DFT results

compound	symmetry	case	method	remark	result
amorphous Ga-Zn mixed oxide with a molar Ga-to-Zn ratio of 1:1	-	O atom (bonded to 2 Ga and 1 Zn at 1.79 to 1.94 Å), sample 4, generated by quenching, no defect introduced	r²SCAN with semicore states	such values missed their lab check; a learned potential made the glass	¹⁷O quadrupolar coupling constant C_Q 5.47 MHz
amorphous In-Ga mixed oxide with a molar In-to-Ga ratio of 1:2	-	O atom (bonded to 1 In and 2 Ga; 3.50 Å from the defect) at interstitial H (charge +1; as a hydroxyl; nearest metals Ga at 2.5 Å, In at 2.9 Å, In at 2.9 Å, Ga at 3.0 Å and Ga at 3.2 Å)	r2SCAN	not checked against measurements; a learned potential made the glass; the structure isn't a minimum in HSE06; without the cell's charged background, about 0.2 eV higher per unit of positive charge; with the core hole its sign may differ	initial-state contribution to the O 1s binding energy shift from the average over O atoms in the defect-free film -0.41 eV; initial-state ΔBE(O 1s) vs. the same atom without the defect -0.02 eV
W self-diffusion along the coincidence interface of W(001) with TiN(001)	-	domain-matched at 8:9 surface unit cells, 45° twist, TiN carrying strains of -0.2% and -0.2%	r2SCAN	this method missed its lab check; an idealized interface; may depend on the cell's width	Em^SIA along [010] for W 2.89 eV; Em^SIA along [1̄00] for W 2.89 eV
the reaction HCOOH* → CHOH* + O* on Mo(110) precovered with 2.3 acac per nm²	-	1.75 nm² cell, acac: acetylacetonate	optB88-vdW//rev-vdW-DF2	the same calculation in rev-vdW-DF2 missed its lab check on clean surfaces' barriers; the layer has a lower arrangement that the search missed; any barrier to entering the layer is left out	energy of the activated complex relative to the reactant in the gas phase -1.17 eV
C	Fd-3m	Fe on C's site, charge -1, spin 1/2, about C3v symmetry, nucleus: C with 3 C at 1.49 Å and 1 Fe at 1.75 Å, 1.75 Å from the atom with the most spin	r²SCAN on HSE06 geometries	in a test radical the isotropic part was over 25% off the all-electron value	isotropic ¹³C hyperfine coupling constant 7.36 MHz; axial component b of the carbon-13 hyperfine tensor (A∥ = a + 2b) 20.7 MHz
near-interface H-decorated N_C defect in the polar-face SiO₂/4H-SiC stack	-	3.9 Å into the 4H-SiC from its (0001) silicon-face interface with SiO₂ (interface 1)	HISS	one site in one model; the passivant doesn't stay bonded at the defect; its depth differs with its charge; the same calculation in HSE06 missed its lab check	thermodynamic transition level ε(+2/0) relative to the 4H-SiC valence band maximum 1.45 eV
TiN(111), with a full layer of NH in the places of the next N	-	etch step *NH + HF(g) → F (on 1 Ti) + *NH-H (HF splitting its H-F bond), cell area 0.93 nm²	r²SCAN+rVV10	not checked against measurements; a lower path may exist; a surface atom is also pulled from its site	E(TS) − E(adsorbed state) 0.79 eV; ETS − E_separated reactants 0.29 eV; reverse barrier 0.73 eV
alpha-molybdenum ditelluride	-	Sn replacing Mo (Sn_Mo)	HSE06	a charge may not be stable	(−1/−2) charge transition level above the VBM 1.09 eV; (−1/−2) charge transition level below the CBM 0.12 eV
In₂O₃ (amorphous)	-	In atom (bonded to 5 O; 3.43 Å from the defect) at an O vacancy (charge 0; the missing O was bonded to 4 In; nearest metals In at 2.0 Å, In at 2.2 Å, In at 2.5 Å, In at 2.5 Å and In at 3.4 Å)	r2SCAN	such values missed their lab check, which had only other elements; a learned potential made the glass; it may ionize in a larger cell	¹¹⁵In NMR quadrupolar coupling parameter C_Q 262 MHz; quadrupolar asymmetry parameter ηQ 0.12
F adatom on the stepped Rh(211) surface	-	F at its most stable site, 1.4 atoms/nm²	rev-vdW-DF2	this method missed its lab check on pure metals	ΔE_ads(F) referenced to HF(g) − ½ H₂(g), exothermic negative -0.54 eV
β-Si3N4(0001) with 6.0 Si-H and 6.0 NH per nm²	-	one impact of a neutral 25 eV Ar atom, incident along the normal, on a line that passes 0.10 Å from H 0.6 Å above the top and 0.53 Å from N 0.2 Å below the top, slab at 0 K	RPBE molecular dynamics	not checked against measurements; one trajectory, not a mean	largest depth attained by Ar along the inward normal from the uppermost host atom (negative above it) 0.07 Å; largest recoil energy over all atoms of the slab 5.34 eV
gas-phase ligand exchange between AlF₃ and Ga(CH₃)₃ to form Al(CH₃)F₂ and Ga(CH₃)₂F	-	-	PW6B95-D3(BJ)//ωB97X-D3(BJ)	not checked against measurements	enthalpy change of the reaction at 298 K 28.0 kJ/mol
hydroxylated wz-ZnO(0001) (5.6 μ-OH nm⁻²)	-	surface O atom (bonded to H and Zn, and to Sn of the adsorbate; donating an H bond to O; 0.5 Å above the adsorbate-free surface's top heavy atom) beside the adsorbed product of the step O-Sn(NMe2)3* + H2O → O-Sn(NMe2)2(OH)* + HNMe2 (earlier: Sn(NMe2)4 binds at O-H and loses NMe2 as HNMe2), adsorbate coverage of 0.92 per nm²	HSE06 ΔSCF on r²SCAN+rVV10 geometries	its lab check passed, but had no case like this; the slab has an unscreened polarization field; the slab's own field lowers the top's lines by roughly 0.2 eV against the substrate's; the product may have lower forms	O 1s core ionization energy (relative to the vacuum level of the surface with no adsorbate, calibrated using one experimental peak) 534.50 eV; oxygen 1s core-electron binding energy shift (ΔCEBE) from the same level in the substrate 1.38 eV
cubic ordered Ga₀.₈₇₅Al₀.₁₂₅As	F4̄3m	H interstitial (Hᵢ), ordered phase of the alloy	DD-RSH-CAM	a lower state may be missing; this method missed its lab check	highest stable charge q 1 e; lower end of the stable charge-state range -1 e
V_Ga near the HfO₂/GaN(0001) interface	-	in GaN, 6.1 Å from interface 1 (GaN (0001), Ga face, against HfO₂), 4 N neighbours	HSE06	one site in one model; a metastable level; this method missed its lab check	vertical charge transition level above the GaN VBM (charge -1 → -2) 2.36 eV; relaxation energy after the vertical transition from charge -1 to -2 0.62 eV; vertical charge transition level above the GaN VBM (charge -2 → -1) 1.14 eV; relaxation energy after the vertical transition from charge -2 to -1 0.59 eV; ΔQ = (Σ mi ΔR_i²)^½ between charge states -1 and -2 2.0 amu^½ Å
NbN	P-6m2	Fe on N's site	PBEsol on r²SCAN geometries	-	Fe magnetic moment 0 μ_B